Computed values

## NbCl4 [C2/m], Se substituting for Cl (site 1 of 3), 1 in 24
PBE+D3(BJ) results
total spin magnetic moment of the cell: 0.999 μ_B
maximum atom-resolved spin moment: 0.642 μ_B

## GeS, Sb substituting for S in a sheet, 6.25% Sb
DFT (LDA) results
remark: doubtful
total spin magnetic moment of the cell: 0.491 μ_B
maximum atom-resolved spin moment: 0.048 μ_B

## K₄Br₃Cl [#229], S substituting for Br (SBr), 1 in 12
PBE+D3(BJ) results
total spin magnetic moment of the cell: 1 μ_B
maximum atom-resolved spin moment: 0.788 μ_B

## GeSiO₄ [#5], Al substituting for Si (AlSi), 1 in 6
DFT-r2SCAN results
total spin magnetic moment of the cell: 1 μ_B
maximum atom-resolved spin moment: 0.216 μ_B